DFT results

gaseous MnO3, name: manganese trioxide
functional: ωB97M-V//ωB97X-D3(BJ)
manganese 3d content of the orbital containing the added electron in the relaxed negative ion: 73 %
oxygen 2p content of the orbital containing the added electron in the relaxed negative ion: 13 %
manganese 4s content of the orbital containing the added electron in the relaxed negative ion: 13 %
r_rms of the extra electron's orbital in the relaxed anion: 1.1 Å

gaseous MnCl(CO)4, name: tetracarbonylchloromanganese
functional: ωB97M-V//ωB97X-D3(BJ)
manganese 3d content of the orbital containing the added electron in the relaxed negative ion: 55 %
carbon 2p content of the orbital containing the added electron in the relaxed negative ion: 20 %
oxygen 2p content of the orbital containing the added electron in the relaxed negative ion: 9 %
chlorine 3p content of the orbital containing the added electron in the relaxed negative ion: 6 %
carbon 2s content of the orbital containing the added electron in the relaxed negative ion: 6 %
r_rms of the extra electron's orbital in the relaxed anion: 1.6 Å

gaseous MnBr(CO)5, name: bromopentacarbonylmanganese
functional: ωB97M-V//ωB97X-D3(BJ)
manganese 3d content of the orbital containing the added electron in the relaxed negative ion: 37 %
carbon 2p content of the orbital containing the added electron in the relaxed negative ion: 22 %
bromine 4p content of the orbital containing the added electron in the relaxed negative ion: 20 %
oxygen 2p content of the orbital containing the added electron in the relaxed negative ion: 11 %
carbon 2s content of the orbital containing the added electron in the relaxed negative ion: 6 %
contribution from outside the free atoms' occupied shells to the extra electron's orbital in the optimised anion: 4 %

gaseous Mn(MeCp)(CO), name: carbonyl(methylcyclopentadienyl)manganese
functional: ωB97M-V//ωB97X-D3(BJ)
remark: spin-contaminated
manganese 3d content of the orbital containing the added electron in the relaxed negative ion: 38 %
carbon 2p content of the orbital containing the added electron in the relaxed negative ion: 36 %
oxygen 2p content of the orbital containing the added electron in the relaxed negative ion: 20 %
contribution from outside the free atoms' occupied shells to the extra electron's orbital in the optimised anion: 5 %
r_rms of the extra electron's orbital in the relaxed anion: 1.7 Å

gaseous MnI2, name: manganese diiodide
functional: ωB97M-V//ωB97X-D3(BJ)
manganese 3d content of the orbital containing the added electron in the relaxed negative ion: 55 %
manganese 4s content of the orbital containing the added electron in the relaxed negative ion: 41 %
r_rms of the extra electron's orbital in the relaxed anion: 1.7 Å